At the r2SCAN level, an In atom (bonded to 5 O; 3.80 Å from the defect) at an O vacancy with one H 4.2 Å away (charge -1; as H on metal; the missing O was bonded to 1 In and 3 Zn; the metals nearest to the vacant site are Ga at 1.5 Å, In at 1.8 Å, Zn at 2.5 Å, Zn at 2.6 Å and Zn at 3.3 Å) in a-In–Ga–Zn–O with cation ratio In:Ga:Zn = 1:1:4 (remark: not checked against measurements; a learned potential made the glass; metals trap two of the electrons, and in HSE06 such forms are almost never as stable as charge +1; without the cell's charged background, about 0.2 eV higher per unit of positive charge; with the core hole its sign may differ) shows an initial-state In 1s binding energy relative to the average for indium in the defect-free film of -0.29 eV and a change in the atom's initial-state In 1s binding energy on introducing the defect of -0.14 eV. According to r2SCAN on r2SCAN+rVV10 geometries, a surface Hf atom (bonded to 6 O, and to I of the adsorbate; 3.2 Å below the adsorbate-free surface's top heavy atom) beside reacted SiI4 (split into I3Si (on O) and I (on Hf)) on amorphous HfO2 with 6.7 OH groups/nm² (coverage 0.84 per nm²) (remark: one small patch, and a learned potential made the glass; other products may be lower) has a ground-state Bader charge of Hf of 2.60 e and a Bader charge on core-ionised Hf, counting the hole's positive charge of 2.69 e. At the HSE06 level, an O vacancy with added N near the interface of SiO2 on Si0.75Ge0.25(001) strained to Si (0.3 Å into the Si0.75Ge0.25 from interface 1) (remark: one site in one model; a metastable level; the defect moves or rebonds away from this site; this method missed its lab check) shows a thermodynamic charge-state transition energy (+1/0) from the valence band top of Si0.75Ge0.25 of 0.30 eV. According to r2SCAN+rVV10, a bilayer of H-WSTe (S-W-Te from the bottom) on H-WSTe (Te-W-S from the bottom) in AbA AbA stacking (sites lettered from the bottom, anions in capitals) (remark: not checked against measurements) has a relative stacking energy (AbA BcB set to zero) of 82.23 meV per unit cell and an interlayer separation measured between the facing planes of atoms of 3.682 angstrom.